Q: What does r2SCAN+rVV10 give for PdO2 (space group P63mc)?
A: The electron effective mass is 0.84 mₑ.

Q: What does r2SCAN+U give for orthorhombic CaU(PO₄)₂ (space group Pnma, #62)?
A: The electron effective mass is 10.00 mₑ.